Computed values

| crystal | theory | dissociation enthalpy at 298 K [kJ/mol] | reaction entropy at 298 K and 1 bar [J/(mol K)] |
|---|---|---|---|
| the gas-phase reaction [LiI]2 → 2 LiI | PBE0-D3(BJ) | 191.7 | 132 |